DFT results

- TeSe2 (space group P-3m1), holes: HSE06 + SOC Seebeck coefficient at 300 K and a carrier concentration of 1e+18 cm⁻³ 471 μV/K, Seebeck coefficient at 300 K and a carrier concentration of 1e+19 cm⁻³ 348 μV/K, Seebeck coefficient at 300 K and a carrier concentration of 1e+20 cm⁻³ 176 μV/K, Seebeck coefficient at 300 K and a carrier concentration of 1e+21 cm⁻³ 65 μV/K
- Sr2CaBi2 (space group No. 164), hole-type charge carriers: HSE06 + SOC Seebeck coefficient at 300 K and a carrier concentration of 1e+18 cm⁻³ 370 μV/K, Seebeck coefficient at 300 K and a carrier concentration of 1e+19 cm⁻³ 195 μV/K, Seebeck coefficient at 300 K and a carrier concentration of 1e+20 cm⁻³ 73 μV/K, Seebeck coefficient at 300 K and a carrier concentration of 1e+21 cm⁻³ 18 μV/K